Simulation summary

the reaction Rh(CH2CHCHCH2)(Cp)* + O* → Rh(CH2CHCHCH)(Cp)* + OH* on Rh(100); RPBE//rev-vdW-DF2 (remark: an adsorbate's ring lies on the surface, and has nearly left its metal); activation energy Ea (reference: reactants adsorbed separately) 1.30 eV